Simulation summary

ordered Mg₀.₅Cd₀.₅Po (R3m)
functional: r2SCAN+rVV10
V/N: 37.0 Å³ per atom

Ra2Cd(PO4)(P2O7) (Imm2)
functional: DFT (r2SCAN)
hole eff. mass (a direction): 2.3 mₑ
hole effective mass along the c axis: 11 mₑ
m*h,b: 50 mₑ

NaYTeSe (R3m)
functional: DFT (r2SCAN)
r2SCAN band gap without spin-orbit coupling: 1.61 eV

ordered BaTe₀.₂Se₀.₈ (Immm)
functional: r2SCAN + SOC
valence-band spin splitting: 0.00 meV
α (VB spin splitting): 0.00 eV Å
spin-splitting energy ΔE (CB): 0.00 meV
spin-splitting strength α in the conduction band: 0.00 eV Å

CaYAsSe (R3m)
functional: hybrid DFT (HSE06)
theoretical Eg: 1.07 eV

Y₂MnNi₃P₄ (P4̄m2)
functional: DFT (r2SCAN)
V/N: 14.7 Å³ per atom

ordered Rb₀.₅Na₀.₅I (R3̄m)
functional: r2SCAN + SOC
valence-band spin splitting: 0.00 meV
α (VB spin splitting): 0.00 eV Å
spin-splitting energy ΔE (CB): 0.00 meV
spin-splitting strength α in the conduction band: 0.00 eV Å

BaCa₂Zn₂Sn₂ (R3̄m)
functional: DFT (r2SCAN)
absorption cross section per particle volume (C_abs/V) for a small sphere immersed in water, 400 to 700 nm: 11 μm²/μm³
absorption cross section per particle volume (C_abs/V) for a small sphere immersed in water, 700 to 1350 nm: 3.0 μm²/μm³

CsGaNpBr6 (P312)
functional: r2SCAN+rVV10
average electron effective mass: 28.00 mₑ

Ac₂AuIrO₈ (P1̄)
functional: DFT (r2SCAN)
gold 5d occupation number per atom: 8.7
centre of gravity of the occupied Au 5d states with respect to the top of the valence band: -4.31 eV
actinium 6d occupation number per atom: 1.0
centre of gravity of the occupied Ac 6d states with respect to the top of the valence band: -3.34 eV
actinium 5f occupation number per atom: 0.4
centre of gravity of the occupied Ac 5f states with respect to the top of the valence band: -2.82 eV

Sc₂AgZn₂ (P4/mbm)
functional: DFT (r2SCAN)
absorption cross section per particle volume (C_abs/V) for a small sphere immersed in water, 400 to 700 nm: 25 μm²/μm³
absorption cross section per particle volume (C_abs/V) for a small sphere immersed in water, 700 to 1350 nm: 6.5 μm²/μm³

LaYAu2Ga2 (P-3m1)
functional: DFT (r2SCAN)
mean La Bader volume: 23.1 Å^3
mean Y Bader volume: 14.8 Å^3
mean Au Bader volume: 28.4 Å^3
mean Ga Bader volume: 19.6 Å^3